DFT results

* MnFe2Ni2 (space group R-3m, no. 166): LDA theoretical band gap Eg 0.0 eV